First-principles data

trigonal Lu2InGaC2O2 (P3m1, No. 156); GGA-PBEsol; theoretical VBM–CBM gap 1.07 eV
cubic LiVPtHg (F-43m, No. 216); r²SCAN; formation enthalpy -0.16 eV per atom
trigonal SrGaSiH (P3m1, No. 156), -1.2% biaxial strain in the (10-10) plane; rev-vdW-DF2 (remark: doubtful); mh* (harmonic average over directions) 0.546 m₀
tetragonal La2Pd2Tl (P4/mbm, No. 127); GGA-PBEsol; V/N 24.1 A^3/atom
rhombohedral Mg2GaAl3O8 (R3m, No. 160), +2.4% biaxial strain in the (10-10) plane; SevenNet-l3i5 (machine-learned potential); E_strained − E_unstrained 11.71 meV per atom; average in-plane normal stress (+ tensile, − compressive) 7.644 GPa
trigonal Li2Ta2Se3S (P3m1, No. 156); r²SCAN; V/N 17.5 A^3/atom
trigonal CsCaSbCl6 (P312, No. 149), +0.5% biaxial strain in the (0001) plane; HSE; threshold energy for strong absorption (10 per micrometer) 4.487 eV; reflectivity at 589 nm 7.658 %; RI at 589 nm 1.765; imaginary refractive index (589 nm) 0.000; RI at 193 nm 2.384; imaginary refractive index (193 nm) 0.576
orthorhombic Ni3AgCu2Al2 (Pmmm, No. 47), on the lattice of Pt3AgCu2Al2; r²SCAN; bulk elastic modulus 75 GPa
tetragonal LiAuAl2Se4 (I-42m, No. 121); PET-MAD-S 1.6 (machine-learned potential) (remark: without LO-TO splitting); ω_max(Γ) 407 cm-1
orthorhombic LaCrC2 (Amm2, No. 38), at 4 GPa; PBEsol+SOC; largest local magnetic moment (spin contribution) 1.358 Bohr magnetons; magnitude of the largest atomic orbital magnetic moment 0.008 Bohr magnetons
rhombohedral TiSHCl (R3m, No. 160), -0.8% biaxial strain in the (0001) plane; DFT-LDA; V/N 13.6 A^3/atom
Ba2LaTaO6 (P21/c); r²SCAN; conduction-band effective mass 0.76 m₀
orthorhombic Zn2Cd2S2SeTe (Ama2, No. 40); HSE; median optical transition energy 6.120 eV
tetragonal CaAg2S2 (I41/amd, No. 141); SevenNet-0 (machine-learned potential); GH 16.30 GPa; Hill Young's modulus EH 43.67 GPa; C11 59.73 GPa; C12 24.66 GPa; C13 39.36 GPa; C33 111.1 GPa
rhombohedral Cr3MnSe8 (R-3m, No. 166), -4.5% biaxial strain in the (0001) plane; r2SCAN+rVV10; near-Fermi-level density of states (DOS, window half-width ≈ 0.4 eV) 0.423 states/eV per atom; spin polarization near the Fermi level 62.83 %; largest local magnetic moment (spin contribution) 3.208 Bohr magnetons; E_strained − E_unstrained 29.91 meV per atom; average in-plane normal stress (+ tensile, − compressive) -5.008 GPa
C6H28N6S6Pb2 (P-1); mBEEF (remark: doubtful); conduction-band effective mass 4.27 m₀
trigonal Sn3Ta2SSe9 (P3m1, No. 156); DFT-LDA; near-Fermi-level density of states (DOS, window half-width ≈ 0.4 eV) 0.293 states/eV per atom
Pd2Co3Ni2 (R3m), -3% biaxial strain in the (11-20) plane; MACE-MPA-0 (machine-learned potential); V/N 12.1 A^3/atom
orthorhombic Ni4TiSi3 (Cmm2, No. 35); GGA-PBEsol; theoretical VBM–CBM gap 0.00 eV
Pt3Ag (Pmm2); HISS; near-Fermi-level density of states (DOS, window half-width ≈ 0.2 eV) 0.629 states/eV per atom; mean magnitude of the group velocity on the Fermi surface 5.075 10⁵ m/s
trigonal Nb2Co (P-3m1, No. 164), -2% biaxial strain in the (0001) plane; GGA-PBEsol; εzz (z normal to the (0001) plane) 2.231 %
tetragonal Ti3Cu4 (I4/mmm, No. 139), -1.2% biaxial strain in the (001) plane; PBEsol+SOC; net magnetic moment μ 0.06 μB/atom
Mn2Hf3Si4 (C2/m), +1.5% biaxial strain in the (001) plane; r²SCAN; near-Fermi-level density of states (DOS, window half-width ≈ 0.2 eV) 0.494 states/eV per atom; average in-plane normal stress (+ tensile, − compressive) 5.104 GPa
triclinic C18H12N6NiS4 (P-1, No. 2), at 3 GPa; HSE06+D3(BJ); theoretical smallest valence-to-conduction band gap at the same k-point 2.050 eV
In3AsS3 (Cm), -0.75% biaxial strain in the (010) plane; HSE; V/N 28.0 A^3/atom
cubic Cu3P (Pm-3m, No. 221); r²SCAN (remark: doubtful: the cell is unstable against strain in DFT); C11 185.9 GPa; C12 11.26 GPa; C44 -4.42 GPa
Ag5Se2Cl (C2/m); r²SCAN; conduction-band effective mass 0.24 m₀
orthorhombic InAl3P3Sb (Pmm2, No. 25); PET-MAD-S 1.6 (machine-learned potential); GH 35.56 GPa; Hill Young's modulus EH 90.69 GPa; Poisson's ratio from the Hill-averaged bulk and shear moduli 0.275; HV (empirical estimate) 5.370 GPa; longitudinal acoustic velocity (polycrystalline average) 5.662 km/s; shear sound speed (polycrystalline) 3.154 km/s
rhombohedral Sc8AsP3Se4 (R-3m, No. 166); GGA-PBEsol; near-Fermi-level density of states (DOS, window half-width ≈ 0.4 eV) 0.383 states/eV per atom
orthorhombic Co2PdAl4 (Imm2, No. 44); OFR2 (remark: doubtful: it includes the strain energy of another functional's geometry); formation enthalpy -0.35 eV per atom
cubic Si (Pm-3m, No. 221), +2.25% biaxial strain in the (001) plane; AM05; near-Fermi-level density of states (DOS, window half-width ≈ 0.2 eV) 0.429 states/eV per atom; mean magnitude of the group velocity on the Fermi surface 13.07 10⁵ m/s
triclinic C16H4F6N2S2 (P-1, No. 2); r²SCAN; theoretical VBM–CBM gap 2.48 eV